DFT results

r2SCAN+rVV10 gives partially I-substituted Si(110):H (one H per top Si atom, 4.8 H nm⁻² exchanged for I) (1.25 nm² supercell) (remark: this method missed its lab check on level shifts) a shift of the vacuum level from the unmodified surface (against the potential deep in the slab) of 0.53 eV.

r2SCAN+rVV10 predicts that Ge(111), with one H on each top Ge atom, after adsorbing 1.6 O per nm² (1.25 nm² cell) (remark: this method missed its lab check on level shifts) has a shift of the vacuum level from the unmodified surface (against the potential deep in the slab) of 0.15 eV.

r2SCAN+rVV10 predicts that initially bare hexagonal La2O3(0001), after adsorbing 1.7 HF per nm² (1.20 nm² cell) (remark: a rebuilt layer, which a real surface needn't reach) has a shift of the vacuum level from the unmodified surface (against the potential deep in the slab) of -0.08 eV.

RPBE//r2SCAN+rVV10 gives a rearranged form of bare monoclinic ZrO2(001), after replacing 8.4 O per nm² by S (1.07 nm² supercell) (remark: a rebuilt layer, which a real surface needn't reach) a shift of the vacuum level from the unmodified surface (against the potential deep in the slab) of 0.95 eV.

r2SCAN+rVV10 gives initially bare bixbyite Y2O3(111), after adsorbing 6.2 HBr per nm² (1.94 nm² cell) (remark: a rebuilt layer, which a real surface needn't reach) a shift of the vacuum level from the unmodified surface (against the potential deep in the slab) of 1.18 eV.

r2SCAN+rVV10 gives GaN(10-10), bare before modification, with each of 6.1 N per nm² replaced by 3 F (0.99 nm² supercell) (remark: a rebuilt layer, which a real surface needn't reach) a shift of the vacuum level from the unmodified surface (against the potential deep in the slab) of 2.72 eV.

r2SCAN+rVV10 predicts that restructured a-SiO₂ with OH groups after adsorption of 4.1 HF molecules per nm² (1.45 nm² supercell) (remark: a rebuilt layer, which a real surface needn't reach; one patch of a glass that a learned potential made) has a shift of the vacuum level from the unmodified surface (against the potential deep in the slab) of 0.36 eV.

r2SCAN+rVV10 gives the clean rutile SnO₂(110) surface after O → 2 F exchange at 1.6 O sites per nm² (1.29 nm² supercell) (remark: sensitive to the slab's thickness) a shift of the vacuum level from the unmodified surface (against the potential deep in the slab) of 0.58 eV.

HSE06//r2SCAN+rVV10 predicts that 4H-SiC(0001), with one H on each top Si atom, after adsorbing 4.1 HF per nm² (0.98 nm² cell) (remark: a rebuilt layer, which a real surface needn't reach; on the hexagonally stacked one of this polytype's two terraces; r2SCAN+rVV10 missed its lab check on level shifts) has a shift of the vacuum level from the unmodified surface (against the potential deep in the slab) of 0.68 eV.

r2SCAN+rVV10 gives initially clean m-HfO₂(-111) with an adsorbed HCl density of 5.3 × 10¹⁴ cm⁻² (1.31 nm² supercell) (remark: a rebuilt layer, which a real surface needn't reach) a shift of the vacuum level from the unmodified surface (against the potential deep in the slab) of 0.82 eV.

rev-vdW-DF2//r2SCAN+rVV10 predicts that rearranged NH₂/NH-terminated amorphous Si₃N₄ after adsorption of 6.9 HF/nm² (1.16 nm² supercell) (remark: a rebuilt layer, which a real surface needn't reach; one patch of a glass that a learned potential made; the starting surface has a lower form) has a shift of the vacuum level from the unmodified surface (against the potential deep in the slab) of 0.35 eV.

rev-vdW-DF2//r2SCAN+rVV10 gives fluorinated anatase TiO₂(101) slab with 5.2 terminal F nm⁻² and 5.2 bridging F nm⁻², in which 5.2 O nm⁻² have been exchanged, each for 2 F (1.16 nm² supercell) (remark: a rebuilt layer, which a real surface needn't reach) a shift of the vacuum level from the unmodified surface (against the potential deep in the slab) of 0.02 eV.